Computed values

We ran r2SCAN on HSE06 geometries on Cl on O's site next to Ga on Zr's site in monoclinic ZrO2 [P21/c] (charge +1, spin 1/2, on the O site with 3 Zr at a mean 2.09 Å, about C1 symmetry, nucleus: O with 2 Zr at 2.05 to 2.11 Å and 1 O at 2.26 Å, with the most spin) (remark: this charge is never the stable one; in a test radical the isotropic part was over 25% off the all-electron value) and found that its isotropic ¹⁷O hyperfine coupling a is -84.5 MHz and its axial ¹⁷O hyperfine coupling b (A∥ = a + 2b) is -93.3 MHz.